Compound; Case; Functional; Remark; Result
Cl substituting for Ni at the metastable form of the coincidence interface of Si-terminated NiSi2(111) with N-terminated TiN(111); 1 solute per 0.88 nm², 7:12 surface unit cell match, twist angle 10.9°, TiN strain -2.8% and -2.8%; GGA-PBEsol; "not checked against measurements; an idealized interface, with no sites tried inside the TiN; the clean interface may be only metastable; the solute relaxes over 1 Å off that site"; minimum segregation energy over all sites, relative to a substitutional site in bulk NiSi2 (negative if bound) -4.09 eV
a-SiO2 with 4.1 surface OH sites per nm²; "band of the torsion of OH bonded to Si (the higher in wavenumber of 2 such; one mode per cell) at the reacting site after the step O-H* + HfCl4 → O-HfCl3* + HCl, lateral cell size 1.5 nm²"; GGA-PBEsol; "not checked against measurements; one small patch, and a learned potential made the glass; the product may have lower forms; less sure, as it couples to atoms that were held"; infrared intensity per cell for polarization perpendicular to the surface 5.1 km/mol
scandium-doped ZrO2 in the polar Pca2_1 phase, Sc on 6.25% of cation sites with compensating V_O on 1.56% of O sites; polar-phase (001) in-plane lattice, ε_∥ = -3%, this phase in its lowest-energy epitaxial orientation, single quasirandom Zr30Sc2O63 supercell; r2SCAN+rVV10; not checked against measurements; "shortest lattice parameter of the pseudocubic cell 4.908 Å; intermediate pseudocubic lattice parameter 5.102 Å; longest edge of the pseudocubic cell 5.323 Å"
otherwise unpassivated Si(001)-(2×1); "reaction SiH2* → SiH* + H* (decomposition of an adsorbed fragment; the group's H moves to a surface Si atom that is bonded to its site) bridging neighbouring atoms of two dimers in one row (Si and Ge), 2.36 nm² slab cell"; transition-state theory on HSE06-D3(BJ)//r2SCAN+rVV10; "r2SCAN+rVV10 missed its lab check on barriers; a state with two lone dangling bonds may have a lower, spin-polarized form"; "log10 of the rate constant in s⁻¹ at 400 °C 6.0; log10 of the rate constant in s⁻¹ at 600 °C 7.7; log10 of the rate constant in s⁻¹ at 800 °C 8.7; log10 of the rate constant in s⁻¹ at 1000 °C 9.4"